Formula  Case  Theory  Remark  Result
amorphous InGaZnO_x (In/Ga/Zn molar ratio 2/1/1)  O atom (neighbours Zn at 2.04 Å (which has 4 O), In at 2.18 Å (5 O), In at 2.20 Å (5 O), In at 2.25 Å (6 O)), no defects, quench #3, broadening = 1 eV, energy calibrated to expt. ZnO peak  r2SCAN with half a core hole  not checked against measurements; a learned potential made the glass  σ_peak (O K-edge absorption, 1st of 2 peaks) 1.29 Mb; O K-edge absorption cross section at the 2nd of 2 peaks 0.89 Mb
amorphous In-Ga-Zn oxide (In:Ga:Zn = 1:3:2)  O atom (neighbours Ga at 1.87 Å (which has 4 O), Zn at 2.00 Å (5 O), In at 2.12 Å (5 O)), defect-free, quenched sample 1, 1 eV broadening, energy scale calibrated to ZnO's measured peak  r2SCAN with a full core hole  not checked against measurements; a learned potential made the glass  σ_peak (O K-edge absorption, 1st of 3 peaks) 1.13 Mb; O K-edge absorption cross section at the 2nd of 3 peaks 0.63 Mb; O K-edge XANES peak cross-section (peak 3 of 3) 0.77 Mb
amorphous indium-zinc oxide (1:3 In:Zn)  mean spectrum of 8 random O atoms, no defects, quench #1, broadening = 1 eV, energy calibrated to expt. ZnO peak  LAK with a full core hole on r2SCAN geometries  not checked against measurements; a learned potential made the glass  σ_peak of the O K-edge absorption (single peak) 0.89 Mb
amorphous InGaZnO₄ (a-InGaZnO₄)  O atom (of a hydroxyl; neighbours Zn at 2.03 Å (which has 4 O), In at 2.19 Å (5 O), Zn at 2.42 Å (5 O); H at 0.977 Å; 0.98 Å from the defect) at interstitial H (charge +1; as a hydroxyl; nearest metals Ga at 2.3 Å, Zn at 2.5 Å, Zn at 2.5 Å, In at 2.6 Å and Zn at 2.7 Å), 1 eV broadening applied, energy calibrant: measured ZnO peak  r2SCAN with a full core hole  not checked against measurements; a learned potential made the glass  σ_peak (O K-edge absorption, 1st of 2 peaks) 1.33 Mb; O K-edge absorption cross section at the 2nd of 2 peaks 0.92 Mb
amorphous InGaZnO_x (In/Ga/Zn molar ratio 5/1/6)  O atom (neighbours Zn at 1.98 Å (which has 4 O), In at 2.10 Å (6 O), In at 2.15 Å (6 O), In at 2.28 Å (6 O)), no defects, quench #3, broadening = 1 eV, energy calibrated to expt. ZnO peak  r2SCAN with a full core hole  not checked against measurements; a learned potential made the glass  σ_peak (O K-edge absorption, 1st of 4 peaks) 0.87 Mb; O K-edge absorption cross section at the 2nd of 4 peaks 0.78 Mb; O K-edge XANES peak cross-section (peak 3 of 4) 0.75 Mb; photoabsorption cross-section σ at O K-edge peak 4 of 4 0.32 Mb
amorphous In-Ga oxide (In:Ga = 1:1)  O atom (neighbours Ga at 1.84 Å (which has 4 O), Ga at 1.85 Å (4 O), In at 2.12 Å (6 O)), defect-free, quenched sample 1, 1 eV broadening, energy scale calibrated to ZnO's measured peak  LAK with a full core hole on r2SCAN geometries  not checked against measurements; a learned potential made the glass  σ_peak (O K-edge absorption, 1st of 3 peaks) 0.74 Mb; O K-edge absorption cross section at the 2nd of 3 peaks 0.94 Mb; O K-edge XANES peak cross-section (peak 3 of 3) 0.83 Mb
amorphous InGaZnO_x (In/Ga/Zn molar ratio 4/2/3)  mean spectrum of 8 random O atoms, no defects, quench #1, broadening = 1 eV, energy calibrated to expt. ZnO peak  LAK with a full core hole on r2SCAN geometries  not checked against measurements; a learned potential made the glass  σ_peak (O K-edge absorption, 1st of 2 peaks) 0.92 Mb; O K-edge absorption cross section at the 2nd of 2 peaks 0.67 Mb
amorphous Ga₂O₃ (a-Ga₂O₃)  O atom (neighbours Ga at 1.87 Å (which has 3 O), Ga at 1.87 Å (4 O), Ga at 1.94 Å (5 O); 2.42 Å from the defect) at an O vacancy (charge 0; the missing O was bonded to 3 Ga; nearest metals Ga at 1.3 Å, Ga at 1.7 Å, Ga at 3.0 Å, Ga at 3.2 Å and Ga at 3.3 Å), 1 eV broadening applied, energy calibrant: measured ZnO peak  r2SCAN with half a core hole  not checked against measurements; a learned potential made the glass; includes a lasting rearrangement of the glass  σ_peak (O K-edge absorption, 1st of 4 peaks) 1.11 Mb; O K-edge absorption cross section at the 2nd of 4 peaks 0.96 Mb; O K-edge XANES peak cross-section (peak 3 of 4) 1.03 Mb; photoabsorption cross-section σ at O K-edge peak 4 of 4 0.64 Mb
amorphous In-Ga-Zn oxide (In:Ga:Zn = 3:1:2)  O atom (neighbours In at 2.08 Å (which has 5 O), In at 2.10 Å (5 O), In at 2.16 Å (5 O)), defect-free, quenched sample 1, 1 eV broadening, energy scale calibrated to ZnO's measured peak  r2SCAN with half a core hole  not checked against measurements; a learned potential made the glass  σ_peak (O K-edge absorption, 1st of 2 peaks) 1.29 Mb; O K-edge absorption cross section at the 2nd of 2 peaks 0.87 Mb
amorphous InGaZnO_x (In/Ga/Zn molar ratio 1/1/2)  O atom (neighbours Ga at 1.81 Å (which has 4 O), Zn at 1.93 Å (5 O), Zn at 2.00 Å (4 O)), no defects, quench #3, broadening = 1 eV, energy calibrated to expt. ZnO peak  r2SCAN with half a core hole  not checked against measurements; a learned potential made the glass  σ_peak (O K-edge absorption, 1st of 2 peaks) 1.38 Mb; O K-edge absorption cross section at the 2nd of 2 peaks 0.87 Mb
amorphous In₂O₃ (a-In₂O₃)  O atom (neighbours In at 2.14 Å (which has 6 O), In at 2.21 Å (6 O), In at 2.31 Å (6 O), In at 2.31 Å (6 O)), no defects, quench #3, broadening = 1 eV, energy calibrated to expt. ZnO peak  r2SCAN with half a core hole  not checked against measurements; a learned potential made the glass  σ_peak (O K-edge absorption, 1st of 3 peaks) 1.12 Mb; O K-edge absorption cross section at the 2nd of 3 peaks 1.14 Mb; O K-edge XANES peak cross-section (peak 3 of 3) 0.54 Mb
amorphous In-Ga-Zn oxide (In:Ga:Zn = 2:1:2)  O atom (neighbours Ga at 1.82 Å (which has 4 O), Zn at 1.88 Å (4 O), In at 2.13 Å (6 O)), defect-free, quenched sample 2, 1 eV broadening, energy scale calibrated to ZnO's measured peak  r2SCAN with half a core hole  not checked against measurements; a learned potential made the glass  σ_peak (O K-edge absorption, 1st of 2 peaks) 0.97 Mb; O K-edge absorption cross section at the 2nd of 2 peaks 1.27 Mb
amorphous InGaZnO_x (In/Ga/Zn molar ratio 1/1/4)  O atom (neighbours Zn at 1.87 Å (which has 4 O), Zn at 2.07 Å (4 O), In at 2.10 Å (5 O), Zn at 2.44 Å (5 O); 3.99 Å from the defect) at an O vacancy (charge 0; the missing O was bonded to 1 Ga and 2 Zn; nearest metals Ga at 1.5 Å, Zn at 1.7 Å, Zn at 1.7 Å, Zn at 3.4 Å and Zn at 3.4 Å), 1 eV broadening applied, energy calibrant: measured ZnO peak  r2SCAN with a full core hole  not checked against measurements; a learned potential made the glass  σ_peak (O K-edge absorption, 1st of 3 peaks) 0.77 Mb; O K-edge absorption cross section at the 2nd of 3 peaks 0.88 Mb; O K-edge XANES peak cross-section (peak 3 of 3) 0.71 Mb
amorphous InGaZnO_x (In/Ga/Zn molar ratio 1/3/6)  O atom (neighbours Zn at 1.89 Å (which has 4 O), Zn at 1.96 Å (4 O), In at 2.05 Å (6 O)), no defects, quench #4, broadening = 1 eV, energy calibrated to expt. ZnO peak  r2SCAN with half a core hole  not checked against measurements; a learned potential made the glass  σ_peak (O K-edge absorption, 1st of 2 peaks) 0.85 Mb; O K-edge absorption cross section at the 2nd of 2 peaks 1.12 Mb
amorphous InGaZnO_x (In/Ga/Zn molar ratio 5/1/3)  O atom (neighbours Zn at 1.94 Å (which has 4 O), Zn at 1.98 Å (4 O), Zn at 2.01 Å (4 O), In at 2.28 Å (6 O)), defect-free cell from quench 2, reconstructed into a lower-energy geometry, 1 eV spectral smearing, energy scale anchored to the experimental peak of ZnO  r2SCAN with half a core hole  not checked against measurements; a learned potential made the glass  σ_peak (O K-edge absorption, 1st of 3 peaks) 0.93 Mb; O K-edge absorption cross section at the 2nd of 3 peaks 1.14 Mb; O K-edge XANES peak cross-section (peak 3 of 3) 0.67 Mb